When an In atom (bonded to 6 O at 2.10 to 2.26 Å) in amorphous In2O3 (defect-free, quenched sample 4) is calculated with LAK on r2SCAN geometries (remark: such values missed their lab check, which had only other elements; a learned potential made the glass), the indium-115 quadrupolar coupling C_Q is 148 MHz. We ran r2SCAN with semicore states on an In atom (bonded to 6 O at 2.14 to 2.28 Å) in amorphous In-Ga-Zn-O (In:Ga:Zn = 2:1:1) (non-defective cell, melt-quench realization 5) (remark: such values missed their lab check, which had only other elements; a learned potential made the glass) and found that its indium-115 quadrupolar coupling C_Q is 165 MHz.